orthorhombic KCuO₂ (010) grown on cubic IrP₃ (110) by r²SCAN+rVV10 -> work of separation 0.657 J/m², shortest distance across 2.03 Å, interface dipole -2.48 eV
Cmc21 Ag2GeS3(100) on I-4 BPO4(100) by r²SCAN+rVV10 -> work of separation 0.182 J/m², shortest distance across 2.97 Å, interface dipole 0.284 eV
I4/mmm Ba3In2O6(001) on Fm-3m NaI(100) by r²SCAN+rVV10 -> work of separation 0.343 J/m², shortest distance across 2.34 Å, interface dipole -1.08 eV
PaAu3 in Fm-3m, (111) surface by DFT-r2SCAN -> work function 4.46 eV
cubic Li (100) grown on TaN (10-10) (P-6m2), fit 3 by r²SCAN+rVV10 -> work of separation 1.77 J/m², shortest distance across 1.90 Å, contact potential -2.40 eV
tetragonal Ba₂SnO₄ (001) grown on SiC (100) (F-43m), fit 2 by r²SCAN+rVV10 -> shortest distance across 1.64 Å
Pm-3m ScPt(110) on P42/mnm TiO2(110) by r²SCAN+rVV10 (remark: this method failed a lab check: work of separation) -> work of separation 1.89 J/m²
monoclinic CuAl (11-2)/cubic ZrO₂ (110) by r²SCAN+rVV10 with HSE06 band edges (remark: this method failed a lab check: a barrier's change between two metals on one substrate) -> electron barrier 0.357 eV, hole barrier 4.64 eV
Cr₃Si–Si (110) interface by DFT-r2SCAN -> interface energy 1.76 J/m²
WSe2 on InSe by r²SCAN+rVV10 with HSE06 band edges (remark: this method failed a lab check: barrier for holes) -> hole barrier from the lower sheet into the upper -1.19 eV
ordered Cd₀.₂Zn₀.₈S(11-20) surface in P3m1 by DFT-r2SCAN -> ionization energy 6.27 eV
cubic TiN (100) grown on cubic NbFeSb (100) by r²SCAN+rVV10 (remark: this method failed a lab check: work of separation) -> work of separation 2.43 J/m²
Lu₄Mg₃O₉ in R32 by DFT-r2SCAN -> calculated least direct gap 3.78 eV
Pm-3m VTc(110) on F-43m InP(110) by r²SCAN+rVV10 with HSE06 band edges (remark: this method failed a lab check: a barrier's change between two metals on one substrate) -> electron barrier -0.114 eV, hole barrier 1.50 eV
trigonal Ni₂In₃ (01-11)/cubic InSb (100) by r²SCAN+rVV10 with HSE06 band edges (remark: this method failed a lab check: a barrier's change between two metals on one substrate) -> electron barrier -0.0574 eV, hole barrier 0.146 eV
a-Nb₀.₇Mg₀.₃O₂.₀₅/GaN by r²SCAN with hybrid band edges (remark: a learned potential made the glass; this method failed a lab check: barrier for electrons) -> electron barrier 1.03 eV
Sn–InAs (110) interface by DFT-r2SCAN -> interface energy 0.374 J/m²
cubic LaSe (100) grown on cubic Cu (111) by r²SCAN+rVV10 -> work of separation 1.73 J/m², shortest distance across 2.75 Å, contact potential -2.68 eV
Cr (110)/K-terminated KMgF₃ (001) interface by r²SCAN+rVV10 -> spacing 2.76 Å
tetragonal NbAs (101) grown on orthorhombic Gd₃NbO₇ (111), fit 2 by r²SCAN+rVV10 (remark: this method failed a lab check: work of separation) -> work of separation 2.13 J/m²
WS2 on PtSeS by r²SCAN+rVV10 with HSE06 band edges (remark: this method failed a lab check: barrier for holes) -> hole barrier from the lower sheet into the upper -0.827 eV
cubic Nb (110)/orthorhombic SnS (100) by r²SCAN+rVV10 with HSE06 band edges (remark: this method failed a lab check: a barrier's change between two metals on one substrate) -> electron barrier 0.712 eV, hole barrier 0.517 eV
rhombohedral RbLaO₂ (10-14) grown on cubic SrTiO₃ (110), fit 2 by r²SCAN+rVV10 -> work of separation 0.550 J/m², shortest distance across 2.38 Å, interface dipole -0.997 eV
P21212 Pd7Se4(010) on C2/c SrSiO3(11-1) by r²SCAN+rVV10 (remark: this method failed a lab check: work of separation) -> work of separation 0.962 J/m²